Simulation summary

Ca$_{2}$OsO$_{6}$ (No. 147), at the lattice parameters of Sr$_{2}$OsO$_{6}$ by r²SCAN -> static dielectric constant κ 38.9
Fr2NaGaF6 (Fm-3m) by r2SCAN+D3(BJ)-ATM -> static dielectric constant κ 7.5
RbVCl6 (R-3) by GGA-PBEsol (remark: doubtful) -> static dielectric constant κ 15.0
NaSrAlH$_{6}$ (No. 216) by GGA-PBEsol -> static dielectric constant κ 11.1
Na$_{2}$PdH$_{6}$ (No. 225), +3% strain applied along the [001] axis by r²SCAN -> static dielectric constant κ 7.2
AgAlSnS$_{4}$ (No. 82) by r²SCAN -> static dielectric constant κ 8.4
tetragonal BaO$_{2}$ by DFT-LDA -> static dielectric constant κ 13.5 [experiment: static permittivity = 10.7 (C11, at 2 MHz)]
Zn2Sb2O7 (C2/m) by GGA-PBEsol -> static dielectric constant κ 12.1